* Ga2PSb (P3m1), at 3 GPa: DFT-LDA lowest ω<sub>opt</sub>(Γ) (< 0 if imaginary) 42.25 1/cm
* titanium niobium vanadium silicide Ti<sub>2</sub>NbVSi<sub>4</sub> (No. 47): PET-OMAD-S (machine-learned potential) E<sub>f</sub> -0.5 eV per atom